HgSnS2(010) slab in #2, film 10.4 angstroms in thickness by HSEsol (remark: doubtful: it includes the strain energy of another functional's geometry) -> surface energy 0.46 J m⁻²
4H-metallic silver(10-11) slab, film 6.6 angstroms in thickness by SCC-DFTB (tight binding) -> surface energy 1.19 J m⁻² [expt.: Ag (Fm-3m): mean surface energy = 1.14 J/m² (crystal-vapor)]
HfCu2S3(100) slab in #11, film 18.1 angstroms in thickness by r2SCAN meta-GGA -> surface energy 0.33 J m⁻²
UPO4Cl in Cmcm, (001) surface, 7.0 Å film by r2SCAN meta-GGA -> surface energy 0.45 J m⁻²
InPd2SrSi(100) slab in #129, film 8.7 angstroms in thickness by OFR2 (remark: doubtful: it includes the strain energy of another functional's geometry) -> surface energy 0.97 J m⁻²
Sn4AuRb3(100) slab in #59, film 17.7 angstroms in thickness by DFT-LDA (remark: doubtful: it includes the strain energy of another functional's geometry) -> surface energy 0.34 J m⁻²
RhSrBaGe(11-20) slab in #160, film 4.3 angstroms in thickness by PET-MAD-S 1.6 (machine-learned potential) -> surface energy 0.60 J m⁻²
In3Al2As4Sb in Imm2, (010) surface, 8.5 Å film by vdW-DF-cx (remark: doubtful: it includes the strain energy of another functional's geometry) -> surface energy 0.69 J m⁻²
La3PSe2 in Immm, (001) surface, 19.2 Å film by PET-OMat-S (machine-learned potential) -> surface energy 0.67 J m⁻²
BiSnIn2Au2(11-20) slab in #160, film 9.3 angstroms in thickness by r2SCAN meta-GGA -> surface energy 0.56 J m⁻²
RhV(100) slab in #65, film 11.5 angstroms in thickness by PET-OMat-S (machine-learned potential) -> surface energy 2.60 J m⁻²
Ga2Ni4La2Ca(110) slab in #12, film 7.6 angstroms in thickness by MS-B86bl (remark: doubtful: it includes the strain energy of another functional's geometry) -> surface energy 1.21 J m⁻²